Computed values

1. Tl2Cr2O7 (thallous dichromate) (P-1): r²SCAN bandgap pressure coefficient αP -169 meV/GPa, calculated derivative of the band gap with respect to ln V 3.33 eV, calculated hydrostatic deformation potential of the lowest direct gap (dE/d ln V) 3.30 eV, bulk modulus (K) 19.7 GPa